Computed values

r2SCAN meta-GGA predicts that NaHgSe [C2/m] has an effective mass of electrons of 0.36 m0.